Simulation summary

Compound  System  Theory  Remark  ⁶⁹Ga quadrupole coupling constant [MHz]  net spin within the atom's Voronoi cell [electrons]
hexagonal gallium(III) nitride  phosphorus-phosphorus pair (P_N–P_N), charge +1, spin 1/2, about Cs symmetry, nucleus: Ga with 4 N at 1.94 to 1.96 Å, 3.3 Å from the atom with the most spin, mean of 2 alike  PBEsol on HSE06 geometries  this charge is never the stable one  4.97  0.001